First-principles data

At the r²SCAN+rVV10 level, the band of the skeletal bend at Ru bonded to C and 9 Ru (mixed with the skeletal bend at CH2 bonded to C and three Ru; antisymmetric Ru-C stretch of CH2 bonded to C and three Ru; one mode per cell) at the reacting site after the step ZnEt2 → ZnEt* + Et* on clean Ru(0001) surface (lateral cell size 1.0 nm²) (remark: not checked against measurements; the product may have lower forms) shows an IR intensity per cell with the field normal to the surface of 0.0 km/mol.